Calculated properties

cubic HfInIrMg (space group F-43m) by WC -> density of states within about 0.2 eV of the Fermi energy 0.445 states/eV per atom, avg. Fermi velocity vF 4.018 10⁵ m/s